Calculated properties

harmonic transition-state theory on r2SCAN+rVV10//rev-vdW-DF2 run on reaction AlH3(N(CH3)3)* → AlH3* + N(CH3)3* on Al/Sc-terminated Al3Sc(111) precovered with 10.3 Sc per nm², supercell area of 1.16 nm² (remark: the same calculation in rev-vdW-DF2 missed its lab check on clean surfaces' barriers; may include the slab's own magnetism; may be too fast, as any rise to the separated fragments isn't counted; further bonds break past the saddle) finished: log10 of the reactive sticking coefficient at 300 °C = 0.0
r2SCAN run on amorphous indium zinc oxide with an atomic In:Zn ratio of 1:3, Zn atom (bonded to 4 O; 2.59 Å from the defect) at an O vacancy holding one H (charge -1; as H on metal; the missing O was bonded to 1 In and 3 Zn; nearest metals In at 1.4 Å, Zn at 1.8 Å, Zn at 2.1 Å, Zn at 2.7 Å and Zn at 3.3 Å) (remark: such values missed their lab check; a learned potential made the glass; it may ionize in a larger cell; metals trap two of the electrons, and in HSE06 such forms are almost never as stable as charge +1; the sign means little, as η is near 1) finished: ⁶⁷Zn quadrupolar coupling constant C_Q = 22.9 MHz, η (EFG) = 0.98